First-principles data

Ru [Fm-3m], in compression along [100], other stresses relaxed by r2SCAN meta-GGA (remark: run without spin, though a magnetic state lies lower at the highest stress; past the first instability in r2SCAN) => lowest elastic wave modulus when strained 10% in compression 119.5 GPa, lowest elastic wave modulus when strained 12% in compression 83.2 GPa, lowest elastic wave modulus when strained 14% in compression 45.6 GPa